Computed values

Q: What does PBEsol on HSE06 geometries give for the Si–Zn complex (Si_In–Zn_In) in bixbyite In2O3 (charge +1, spin 1/2, on the In site with 6 O at a mean 2.19 Å and the In site with 6 O at a mean 2.19 Å, about C1 symmetry, nucleus: In with 6 O at 2.14 to 2.41 Å, 2.19 Å from the atom with the most spin) (remark: a lower, rearranged state exists; the isotropic part lacks core polarization)?
A: The isotropic hyperfine coupling constant a_iso for ¹¹⁵In is -79.8 MHz and the b(¹¹⁵In) (A∥ = a + 2b) is 1.18 MHz.